Formula & Space group & Case & Functional & Remark & Ionization potential (IP) [eV] \\
\hline
ordered GaTe$_{0.5}$Se$_{0.5}$ & P$\bar{3}$m1 & freestanding sheet, thickness 1 layer & DFT-LDA & doubtful & 5.51 \\
Pb$_2$SO & - & freestanding sheet & DFT (PBE) & - & 4.18 \\
BeCd2SSe2 & Imm2 & (010) surface, 18.4 Å film & SCAN & - & 5.66 \\
SnF2 & P41212 & (001) surface, 6.3 Å film & DFT (PBE) & - & 5.49 \\